Simulation summary

crystal, symmetry, case, theory, remark, top zone-centre optical mode [1/cm]
Ti2Mg2SrO7, Imm2, -1% axial strain in the [100] direction, DFT (PBEsol), without LO-TO splitting, 771